ZrPt7Ge2 (I4/mmm), (100) facet, 4.0-Å-thick slab by r²SCAN+D3(BJ) -> average DOS within approximately ±0.2 eV of the Fermi level 0.611 states/eV per atom
Al5PAs2Sb2 (R3m), neutral Al vacancy (site 4 of 5), 70-atom cell, from the pure elements by DFT-HSE06 (remark: doubtful: it includes the strain energy of another functional's geometry) -> energy of formation 4.5 eV
W2Mo13 (P-1) by vdW-DF3-opt2 -> average DOS within approximately ±0.4 eV of the Fermi level 0.633 states/eV per atom
ZrNH (F-43m) by DFT-PBEsol -> atomic volume 10 Å³/atom
Pb3SnSe4 (P4/mmm), (110) facet, 12.1-Å-thick slab by HISS -> theoretical smallest valence-to-conduction band gap at the same k-point 1.466 eV
NaVF4 (P2_1/c) by HISS -> theoretical bandgap energy 4.7 eV
Li2MgIrO4 (P2/m), neutral V_Li defect (site 2 of 2), supercell size: 32 atoms, reference: pure elements by rMS-RPBEl (remark: doubtful: it includes the strain energy of another functional's geometry) -> energy of formation 3.2 eV
Sc3SiN (P4/mbm), (100) facet, 9.1-Å-thick slab by DFT (LDA) -> workfunction 2.4 eV
ordered Mg0.125Zn0.875O (I-42m), P_O defect (next to 4 Zn), 1 out of 16 by DFT-r2SCAN (remark: doubtful) -> theoretical width of the largest electronic gap close to E_F 0.376 eV
ZrSe2 (P6_3mc), two-dimensional structure, 1 ML by PET-OMAD-S+D3(BJ) (machine-learned potential) -> cleavage energy 0.7 J/m^2
AuAgCuIn3 (C2/m), neutral Au_Ag defect, supercell size: 36 atoms, reference: pure elements by DFT-HSE06 (remark: doubtful: it includes the strain energy of another functional's geometry) -> energy of formation -0.3 eV
Hf2Nb2CN3 (P2/m), neutral B_i defect, periodic cell with 32 atoms by DFT-r2SCAN -> average DOS within approximately ±0.4 eV of the Fermi level 0.302 states/eV per atom
LaScNiS3 (P2_1/m), neutral V_Ni defect, periodic cell with 24 atoms by DFT-HSE06 (remark: doubtful) -> net magnetic moment of the simulation cell (spin only) 0.500 Bohr magnetons, largest single-site spin moment (m_max) 0.298 Bohr magnetons
SrLaAgSe3 (P21/m), (100) surface, 22.9 Å film by WC -> theoretical bandgap energy 1.2 eV
Heusler HoAg2In by DFT-r2SCAN -> average DOS within approximately ±0.4 eV of the Fermi level 1.383 states/eV per atom, spin polarisation in the vicinity of the Fermi level -70.12 %, largest single-site spin moment (m_max) 3.496 Bohr magnetons
Ta6Te3S (Amm2) by SevenNet-0 (machine-learned potential) (remark: doubtful: it includes the strain energy of another functional's geometry) -> heat of formation -0.4 eV/atom
Ti3Bi (I4/mcm) by DFT-PBEsol (remark: without LO-TO splitting) -> highest optical phonon frequency at Γ 322 cm^-1
Fe4Pt2Pd2Ni, thin (100)-oriented layer, approximately 11 Å thick, indexed in the ordered unit cell, with Co on the outermost Pd sites by DFT-PBEsol -> workfunction 4.5 eV
chalcopyrite CuAlSe2, In_Cu defect, 1 out of 10 by DFT (LDA) (remark: doubtful: it includes the strain energy of another functional's geometry) -> ΔE_sub 1.7 eV
ordered Cd0.5Mg0.125Zn0.375O (P1) by DFT (LDA) (remark: doubtful: it includes the strain energy of another functional's geometry) -> mixing energy relative to CdZnO2 and CdMgO2 in the Cm structure -0.071 meV per atom
Zr4Ta2C5 (C2/m) by SCAN -> average DOS within approximately ±0.4 eV of the Fermi level 0.274 states/eV per atom
La2GdAl3F18 (Immm) by DFT-r2SCAN -> heat of formation -4.1 eV/atom
Ta6W5Ru (Immm) by DFT-r2SCAN -> atomic volume 17 Å³/atom
BaGa2O4 (P6_322) by DFT-PBEsol -> electron effective mass 0.35 m_0